{"formula": "In3Te4", "sg": "R-3m", "xc": "rVV10", "lowest optical-branch frequency at the BZ center (negative for an imaginary mode) [cm^-1]": 15.62}
{"formula": "PbGe2Si2", "sg": "R3m", "xc": "r2SCAN", "lowest optical-branch frequency at the BZ center (negative for an imaginary mode) [cm^-1]": 33.13}
{"formula": "SnPbSi2Se6", "sg": "P312", "xc": "r2SCAN+rVV10", "lowest optical-branch frequency at the BZ center (negative for an imaginary mode) [cm^-1]": 34.32}
{"formula": "Bi2Ca2Sr2S", "sg": "I4/mmm", "xc": "AM05", "lowest optical-branch frequency at the BZ center (negative for an imaginary mode) [cm^-1]": 48.45}